Calculated properties

According to PBEsol on HSE06 geometries, a Fe_Si center in quartz (O2Si) (space group P3221) (charge 0, spin 2, about C2 symmetry, nucleus: O with 2 Si at 1.61 Å, 3.97 Å from the atom with the most spin, mean of 2 alike) has a ¹⁷O A_iso of -0.77 MHz, an axial component of the ¹⁷O hyperfine tensor, (A∥ − A_iso)/2 of -0.31 MHz, a ¹⁷O quadrupole coupling constant of -5.07 MHz and a Voronoi spin population of the atom of 0.004 electrons. According to DD-PBE0 on HSE06 geometries, an Y_Hf center in baddeleyite-type HfO2 (charge +1, spin 1, about C1 symmetry, nucleus: O with 2 Hf at 2.14 to 2.17 Å and 1 Y at 2.36 Å, with the most spin) (remark: a lower, rearranged state exists) has a ¹⁷O A_iso of -20.7 MHz, an axial component of the ¹⁷O hyperfine tensor, (A∥ − A_iso)/2 of -59.1 MHz, a ¹⁷O quadrupole coupling constant of -14.2 MHz and a Voronoi spin population of the atom of 0.794 electrons.